First-principles data

Q: What does r²SCAN give for B2 Si1 [P6/mmm, no. 191]?
A: The transport spin polarisation P_t (negative for minority spin) is 0.00 %, the lowest plasma frequency ω_p along any direction is 11.68 eV, the intraband plasma frequency maximised over crystal directions is 13.11 eV, the resistivity scaling figure of merit ρ_0 × λ is 6.0 10⁻¹⁶ Ω m², the resistivity times electron mean free path along the axis where the product is smallest is 4.9 10⁻¹⁶ Ω m² and the resistivity scaling figure of merit ρ_0 × λ (worst axis) is 6.7 10⁻¹⁶ Ω m².

Q: What does r²SCAN give for Au2 Cu1 Zn3 [P-3m1, no. 164]?
A: The transport spin polarisation P_t (negative for minority spin) is 0.00 %, the lowest plasma frequency ω_p along any direction is 8.42 eV, the intraband plasma frequency maximised over crystal directions is 8.95 eV, the resistivity scaling figure of merit ρ_0 × λ is 8.9 10⁻¹⁶ Ω m², the resistivity times electron mean free path along the axis where the product is smallest is 8.6 10⁻¹⁶ Ω m² and the resistivity scaling figure of merit ρ_0 × λ (worst axis) is 9.4 10⁻¹⁶ Ω m².